First-principles data

Within GFN1-xTB (tight binding), B4N2AsP in Pm (remark: doubtful: the cell and its end members may not have kept one structure) is found to have an energy of mixing from B2NP and B2NAs in the Pmn21 structure of 21.50 meV/atom.